Simulation summary

Calculations on the [1-10] symmetric tilt Σ51(117) GB in face-centred cubic Cu with RPBE (remark: the same calculation in r2SCAN missed its lab check) yield a grain boundary energy of 0.654 J m-2.